Calculated properties

amorphous indium gallium oxide with an atomic In:Ga ratio of 1:2, Ga atom (neighbours O at 1.87, 1.87, 1.87 and 1.99 Å; H at 1.78 Å; nearest metal In at 3.00 Å; 1.78 Å from the defect) at interstitial H (charge -1; as H on metal; nearest metals Ga at 1.8 Å, In at 2.0 Å, In at 2.7 Å, Ga at 3.2 Å and In at 3.4 Å)
functional: r2SCAN ΔSCF
remark: not checked against measurements; a learned potential made the glass; usually not the lowest form at this charge; without the cell's charged background, about 0.2 eV higher per unit of positive charge
core-level Ga 2p binding-energy shift (relative to its element's mean in the defect-free film): -0.13 eV

amorphous InGaZnO₄ cooled from the melt at 3 K/ps, metal atom (of those within 4 Å) whose 1s level changes most at an O vacancy (charge +2)
functional: LAK ΔSCF on r2SCAN geometries
remark: not checked against measurements; a learned potential made the glass; without the cell's charged background, about 0.2 eV higher per unit of positive charge; some sites aren't minima in HSE06; most sites include a lasting rearrangement of the glass
core-level Ga 2p binding-energy shift (relative to its element's mean in the defect-free film, mean over 11 sites where that is Ga): 0.54 eV
core-level Ga 2p binding-energy shift (relative to its element's mean in the defect-free film, lowest of 11 sites where that is Ga): -0.44 eV
core-level Ga 2p binding-energy shift (relative to its element's mean in the defect-free film, highest of 11 sites where that is Ga): 1.53 eV
core-level Ga 2p binding-energy shift (relative to its element's mean in the defect-free film, mean over the 4 sites where it's bonded to 3 O): 1.08 eV
core-level Ga 2p binding-energy shift (relative to its element's mean in the defect-free film, mean over the 5 sites where it's bonded to 4 O): 0.12 eV

amorphous gallium zinc oxide with an atomic Ga:Zn ratio of 5:1, Ga atom (neighbours O at 1.81, 1.82, 1.83 and 1.89 Å; nearest metal Ga at 3.14 Å; 2.42 Å from the defect) at interstitial H (charge +1; as a hydroxyl; nearest metals Ga at 2.4 Å, Ga at 2.4 Å, Ga at 2.8 Å, Ga at 3.0 Å and Ga at 3.1 Å)
functional: HSE06 ΔSCF on r2SCAN geometries
remark: not checked against measurements; a learned potential made the glass; without the cell's charged background, about 0.2 eV higher per unit of positive charge
core-level Ga 2p binding-energy shift (relative to its element's mean in the defect-free film): 0.22 eV

amorphous Ga-Zn oxide (Ga:Zn = 2:1), Ga atom (neighbours O at 1.90, 1.95, 1.95 and 2.01 Å; H at 1.59 Å; nearest metal Ga at 2.92 Å; 1.59 Å from the defect) at interstitial H (charge -1; as H on metal; nearest metals Ga at 1.6 Å, Zn at 2.5 Å, Zn at 3.0 Å, Zn at 3.1 Å and Zn at 3.2 Å)
functional: r2SCAN ΔSCF
remark: not checked against measurements; a learned potential made the glass; usually not the lowest form at this charge; without the cell's charged background, about 0.2 eV higher per unit of positive charge
core-level Ga 2p binding-energy shift (relative to its element's mean in the defect-free film): -0.79 eV